According to r²SCAN+rVV10, Sr2Cu3 (space group P-3m1) has a number of 3d electrons per copper atom in filled states of 9.8 and an occupied Cu 3d band centre relative to EF of -3.03 eV. According to r²SCAN, Ti6Ru5Rh (space group No. 71) has an incompressibility of 227 GPa. According to r²SCAN+U+rVV10, Cs3TlMn2Br9 (space group No. 164) has an occupied Mn 3d band centre relative to EF of -3.69 eV, a number of 4p electrons per bromine atom in filled states of 5.6 and an occupied Br 4p band centre relative to EF of -2.06 eV. According to r²SCAN, Ta5Al3C (space group P63/mcm) has an unscreened Drude plasma energy of 2.92 eV, a minimum unscreened plasma energy over polarizations of 2.48 eV, a lowest plasmon energy ħω_pl of 20.40 eV, an αs (opaque sample) of 44 %, a VLT (10 nm film) of 20 % and a hyperbolic spectral bandwidth Δ(ħω) of 0.00 eV.